Calculated properties

Q: What does HSE06 give for the thallium vanadium oxide TlVO$_3$ (#57)?
A: The calculated energy band gap is 4.03 eV.

Task: estimate the HSE06 result for the rubidium sodium vanadium sulfide Rb$_2$NaVS$_4$ (#70).
Answer: calculated energy band gap 2.72 eV

Task: estimate the HSE06 result for CsAcS$_2$O$_8$ (#11).
Answer: calculated energy band gap 7.55 eV

Q: What does HSE06 give for the manganese niobium selenide MnNbSe$_4$ (#10)?
A: The calculated energy band gap is 0.00 eV.

Q: What does HSE06 give for GeOSe (I212121)?
A: The calculated energy band gap is 2.51 eV.

Q: What does HSE06 give for the francium copper sulfide FrCuS$_3$ (#15)?
A: The calculated energy band gap is 1.93 eV.

Task: estimate the HSE06 result for the strontium lead telluride SrPbTe$_2$ (#123).
Answer: calculated energy band gap 1.54 eV

Task: estimate the HSE06 result for the radium europium molybdenum oxide Ra$_2$EuMoO$_6$ (#225).
Answer: calculated energy band gap 0.00 eV

Q: What does r2SCAN+rVV10 give for PaCsOSe$_2$ (#11)?
A: The calculated energy band gap is 2.24 eV.

Q: What does r2SCAN+rVV10 give for Al(SH)Se (Cm)?
A: The calculated energy band gap is 2.52 eV.

Task: estimate the HSE06 result for the potassium silver oxide K$_5$AgO (#15).
Answer: calculated energy band gap 0.00 eV

Task: estimate the HSE06 result for the lead chloride PbCl$_4$ (#15).
Answer: calculated energy band gap 2.94 eV

Q: What does r2SCAN give for TiPd$_6$Zn$_5$ intermetallic (#10)?
A: The calculated energy band gap is 0.00 eV.

Q: What does HSE06 give for Sr$_5$Pb$_4$ intermetallic (#62)?
A: The calculated energy band gap is 0.00 eV.

Q: What does HSE06 give for LiNH$_3$I (#36)?
A: The calculated energy band gap is 5.25 eV.

Q: What does HSE06 give for Rb3Bi2USe6 (C2/m, No. 12)?
A: The calculated energy band gap is 1.17 eV.

Q: What does HSE06 give for the cesium potassium lutetium arsenide Cs$_2$KLuAs$_2$ (#72)?
A: The calculated energy band gap is 1.80 eV.

Q: What does r2SCAN give for Y$_2$HfRh$_3$ intermetallic (#164)?
A: The calculated energy band gap is 0.00 eV.

Q: What does r2SCAN give for CaPd$_9$Bi$_2$ intermetallic (#123)?
A: The calculated energy band gap is 0.00 eV.

Q: What does HSE06 give for the sodium lead manganese bromide Na$_2$PbMnBr$_6$ (#146)?
A: The calculated energy band gap is 4.20 eV.

Task: estimate the HSE06 result for La2CrSbO7 (Imma).
Answer: calculated energy band gap 3.20 eV

Q: What does HSE06 give for C14H12N6O6Zn (P21/c)?
A: The calculated energy band gap is 3.23 eV.

Q: What does HSE06 give for CrSbSe$_4$ (#12)?
A: The calculated energy band gap is 0.00 eV.

Task: estimate the r2SCAN result for Au$_3$Zn$_8$ intermetallic (#12).
Answer: calculated energy band gap 0.00 eV

Task: estimate the r2SCAN result for Pd5CuAu6 (Immm).
Answer: calculated energy band gap 0.00 eV

Q: What does HSE06 give for K$_6$TeO$_6$ (#148)?
A: The calculated energy band gap is 3.35 eV.

Task: estimate the HSE06 result for Ba3SbAs (P21/c).
Answer: calculated energy band gap 1.17 eV

Q: What does HSE06 give for the tantalum iridium gallium antimonide Ta$_2$Ir$_2$GaSb (#122)?
A: The calculated energy band gap is 1.37 eV.

Task: estimate the r2SCAN+U result for the strontium titanium oxide Sr$_2$Ti$_2$O$_5$ (#55).
Answer: calculated energy band gap 0.00 eV

Task: estimate the HSE06 result for Cs3PrNd2Te6 (C2/m) (remark: 4f levels left out).
Answer: calculated energy band gap 1.89 eV

Task: estimate the HSE06 result for Ba2ZnSi2S7 (C2/c).
Answer: calculated energy band gap 3.90 eV

Task: estimate the r2SCAN+rVV10 result for C$_7$H$_5$FeNO$_5$ (#14).
Answer: calculated energy band gap 0.32 eV